Task: estimate the DFT (PBEsol) result for CdAuLa (P-62m, #189).
Answer: density ρ 10.23 g/cc, E_compound − E_competing phases -30 meV per atom and density of states at the Fermi level 0.81 per eV per atom

Q: What does Boltzmann equation in r²SCAN give for ordered CaGe0.5Si0.5N2 (Pc, #7) (temperature: 900)?
A: The BTE-calculated mean phonon thermal conductivity κ_ph at 900 K using the r²SCAN functional is 4.27 W/mK, the r2SCAN BTE phonon thermal conductivity κ_ph in the direction of poorest heat conduction at 900 K is 3.54 W/mK, the highest-to-lowest directional ratio of lattice thermal conductivity κ_l at 900 K obtained by solving the BTE with r2SCAN force constants is 1.50, the average phonon linewidth-to-frequency ratio at 900 K from the Boltzmann transport equation with r2SCAN is 3.68 % and the off-diagonal share of the lattice thermal conductivity at 900 K from r2SCAN Boltzmann transport is 14.61 %.

Task: estimate the r²SCAN+DMFT at 600 K with J = 0.9 eV and a fixed double counting, paramagnetic, with an assumed rate for phonons result for AlCo3Mn2 (Cmmm, #65) (j: 0.9, double counting: fixed, bands: r2scan, kelvin: 600).
Answer: DMFT-calculated dc resistivity in the PM phase at 600 K 158 micro-ohm cm and thermopower S (DMFT, PM phase, 600 K) 15.3 μV/K

Task: estimate the r2SCAN meta-GGA result for Zn3Ni20B6 (Fm-3m, #225).
Answer: B_0 233 GPa

Q: What does r²SCAN+U give for ludwigite-type Cu2FeO5B?
A: The net magnetization is 0.00 Bohr magnetons per atom.

Q: What does r²SCAN+rVV10 give for aluminum monoselenide (P6_3/mmc, #194)?
A: The net magnetization is 0.00 Bohr magnetons per atom.

Q: What does r²SCAN+U give for tetragonal strontium nickel molybdate?
A: The net magnetization is 0.00 Bohr magnetons per atom.

Task: estimate the HSE06 hybrid DFT result for GaZnAsS (R3m, #160) (temperature: 300).
Answer: κ_ph at 300 K along the most thermally conductive direction, from the BTE at the HSE06 level 19.61 W/mK, average isotopically pure lattice thermal conductivity at 300 K (BTE, HSE06) 20.08 W/mK, Γ_4ph/Γ_total of heat-carrying modes (300 K, BTE, HSE06) 9.0 %, MFP below which phonons contribute 50% of κ_lat at 300 K (HSE06, BTE) 189.8 nm, 300 K lattice thermal conductivity (LTC) along a from the Peierls–Boltzmann equation using HSE06 19.61 W/mK and κ_lat along the b axis at 300 K from the phonon Boltzmann equation in HSE06 19.61 W/mK

Task: estimate the HSE06 hybrid DFT result for Ga2Sb2C4N2H16S7 (C2/c, #15).
Answer: calculated electronic band gap 3.56 eV

Q: What does Boltzmann equation in PET-MAD, on a structure that the potential relaxed and DFT didn't give for Lu2HgO4 (C2/m) (temperature: 300, grain: 20)?
A: The mean lattice thermal conductivity κ_L at 300 K (BTE, machine learning potential) is 4.64 W/mK, the MLIP-BTE lattice thermal conductivity κ_L in the best-conducting direction at 300 K is 5.55 W/mK, the κ_L along the lowest-κ direction at 300 K (MLIP, BTE) is 3.84 W/mK, the max/min LTC anisotropy at 300 K (MLIP-BTE) is 1.44, the average isotopically pure lattice thermal conductivity at 300 K (BTE, machine-learning potential) is 4.66 W/mK and the avg. phonon linewidth/frequency (300 K, BTE, ML potential) is 2.37 %.

Q: What does r2SCAN meta-GGA give for the (110) facet of Ag4Pd6MgLi4Si16 (F-43m, #216)?
A: The surface energy γ is 1.03 J/m^2.

Task: estimate the HSE06 hybrid DFT result for Nb3NaO6 (Immm, #71).
Answer: enthalpy of formation -2.56 eV/atom

Task: estimate the r2SCAN meta-GGA result for Zr8N5 (P-4m2, #115).
Answer: r2SCAN electron-phonon resistivity at 300 K in the lowest-resistivity direction, including any SOC correction 37.92 micro-ohm cm

Task: estimate the HSE06 hybrid DFT result for GaInZnCu2Se5 (C222_1, #20).
Answer: calculated electronic band gap 1.27 eV

Task: estimate the r2SCAN meta-GGA result for IrTi3O (Cmcm, #63).
Answer: density ρ 8.71 g/cc, E_compound − E_competing phases 0 meV per atom, cohesive energy of the solid 6.40 eV/atom and density of states at the Fermi level 0.66 per eV per atom

Q: What does DFT (PBEsol) give for Nb3InN4 (Pm-3m, #221)?
A: The shear modulus G is 45 GPa and the E-modulus is 129 GPa.

Task: estimate the r²SCAN+rVV10 result for the (211) facet of sulvanite-type copper vanadium telluride (remark: may be polar).
Answer: surface energy γ 0.72 J/m^2

Q: What does r²SCAN+U with independent particles and r²SCAN+U's gap, at long wavelengths give for Cr8O21 (P-1, #2)?
A: The static birefringence Δn (IPA) is 0.099 and the long-wavelength refractive index (IPA) is 2.43.

Task: estimate the r²SCAN+rVV10 result for La2CaSb2 (P4/mbm, #127).
Answer: B_0 54 GPa

Task: estimate the Boltzmann equation in r²SCAN result for In6TeO12 (R-3, #148).
Answer: off-diagonal share of the lattice thermal conductivity at 300 K from r2SCAN Boltzmann transport 9.82 %, r2SCAN anisotropy ratio (max/min) of the lattice thermal conductivity κ_L at 300 K 1.34, lattice thermal conductivity along the least conductive direction at 300 K (r2SCAN) 4.56 W/mK, mode-averaged phonon linewidth normalized by frequency at 300 K with the r2SCAN meta-GGA 2.4 % and BTE-calculated mean phonon thermal conductivity κ_ph at 300 K using the r²SCAN functional 5.07 W/mK

Task: estimate the HSEsol result for ordered CdSn0.5Ge0.5P2 (I-4, #82).
Answer: net magnetization 0.00 Bohr magnetons per atom

Task: estimate the r2SCAN meta-GGA result for Th2Zn17-type Co17Y2.
Answer: enthalpy of formation -0.07 eV/atom

Q: What does r2SCAN meta-GGA give for the (10-1) facet of IrPdO4 (P2/m, #10)?
A: The work function φ is 6.85 eV.

Q: What does DFT (PBEsol) give for YMgNi4 (F-43m)?
A: The shear modulus G is 66 GPa and the E-modulus is 170 GPa.